First-principles data

HSE06 predicts that Mg on Si's site in HfSiO4 [I41/amd] (remark: a further charge may be stable) has a highest stable charge q of 2 e and a lower limit of the stable charge states of -2 e.